Simulation summary

Formula & Space group & System & Functional & Remark & Result \\
\hline
CoMnGe & P6$_{3}$/mmc & - & DFT (PBEsol) & - & cell volume per atom 11.7 Å^3/atom \\
Ru$_{7}$Zr & Fm-3m & - & PBEsol+DMFT & - & max. long-lived d moment (PM state) 0.145 μB; largest instantaneous d-electron local moment 1.609 μB; mass enhancement m*/m 1.224 \\
UNaN$_{4}$ & R-3m & - & r2SCAN meta-GGA & - & formation energy 0.46 eV/atom \\
ordered SnSe$_{0.6}$Te$_{0.4}$ & R-3m & - & MACE-MPA-0 (machine-learned potential) & - & second-order elastic constant C$_{44}$ 33.91 GPa; VRH Poisson's ratio 0.294; v$_{L}$ (polycrystal) 3.388 km/s; v$_{t}$ (polycrystal) 1.830 km/s; θ$_{D}$ from the mean sound velocity 196.7 K \\
ZnPt$_{3}$Sr$_{2}$Sb$_{4}$ & P-4m2 & - & r2SCAN meta-GGA & - & a 4.651 Å; lattice parameter c 10.90 Å; density ρ 9.245 g cm⁻³; average nearest-neighbour interatomic distance 2.846 Å \\
C6H14F2N2O10Sn2 & P-1 & - & rev-vdW-DF2 & doubtful & electron effective mass 3.29 mₑ \\
Al$_{2}$Pd$_{4}$Mg$_{3}$ & P-3m1 & on the lattice of Mg3Pd4Hg2 & HSE06 hybrid DFT & - & theoretical E$_{gap}$ 0.00 eV \\
W4VB6 & Cmmm & - & PET-MAD-S 1.6 (machine-learned potential) & - & cell volume per atom 9.7 Å^3/atom \\
MnAu2In & Pmmm & - & WC & - & near-Fermi-level density of states (DOS, window half-width ≈ 0.4 eV) 0.507 states/eV per atom; maximum local spin moment 3.655 μB \\
Fe5RhPt2 & I4/mmm & +1% biaxial strain in the (001) plane & MACE-MPA-0 (machine-learned potential) & - & cell volume per atom 13.5 Å^3/atom \\
C$_{2}$H$_{9}$N$_{4}$S$_{4}$P & Cc & - & HSE06+D3(BJ) & doubtful: it includes the strain energy of another functional's geometry & formation energy -0.29 eV/atom \\
MnMoNb$_{6}$ & Fmmm & - & r2SCAN meta-GGA & - & a 6.396 Å; b 6.402 Å; lattice parameter c 13.07 Å; density ρ 8.792 g cm⁻³; average nearest-neighbour interatomic distance 2.766 Å \\
Ni$_{2}$PdTa$_{3}$ & P4/mmm & - & DFT (PBEsol) & doubtful & near-Fermi-level density of states (DOS, window half-width ≈ 0.2 eV) 0.948 states/eV per atom \\
GeCl3 & R-3 & - & HSE06+D3 & - & theoretical lowest direct bandgap 4.885 eV \\
BaLa2SnO6 & P4/mmm & - & r2SCAN meta-GGA & - & theoretical E$_{gap}$ 0.00 eV \\
MgMoNbC & P-3m1 & - & DFT (PBEsol) & - & second-order elastic constant C$_{33}$ 215.5 GPa; second-order elastic constant C$_{44}$ 81.11 GPa; VRH Poisson's ratio 0.228; v$_{L}$ (polycrystal) 6.375 km/s; v$_{t}$ (polycrystal) 3.784 km/s; θ$_{D}$ from the mean sound velocity 506.5 K \\
Zn$_{2}$MgK$_{3}$P$_{3}$O$_{12}$ & C2 & - & HSE06 hybrid DFT & doubtful: it includes the strain energy of another functional's geometry & formation energy -2.39 eV/atom \\
CdAu$_{2}$GeTe$_{4}$ & I-42m & - & DFT (PBEsol) & - & min. optical phonon freq. at Γ (imag. as negative) 16.48 cm⁻¹ \\
InV$_{2}$N & P6$_{3}$/mmc & on the lattice of Ti2InN & DFT (PBEsol) & - & average nearest-neighbour interatomic distance 2.278 Å; average nearest-neighbor distance at the 3-coordinate V site 2.025 Å \\
γ-CuTi-type AgTi & - & +1.6% uniaxial strain along [110], other dimensions held & EAM (force field) & - & E$_{strain}$ 1.579 meV per atom; longitudinal stress in uniaxial tension (+) or compression (−) 1.683 GPa \\
ordered Ta$_{2.75}$Nb$_{0.25}$Cr & Pm-3m & +2% uniaxial strain along [111] & DFT (PBEsol) & - & cell volume per atom 16.1 Å^3/atom \\
ordered Cu$_{4}$Sn$_{0.5}$Ge$_{0.5}$ & P422 & - & HSE06 hybrid DFT & - & cell volume per atom 14.5 Å^3/atom \\
ordered Sr$_{0.5}$Ca$_{0.5}$MgZnGe$_{2}$ & C222 & -1% uniaxial strain along [001] & PET-OMAD-S (machine-learned potential) & - & cell volume per atom 20.6 Å^3/atom \\
Zn$_{4}$CsP$_{2}$As & P4/mmm & - & DFT (PBEsol) & - & bulk modulus B 41 GPa \\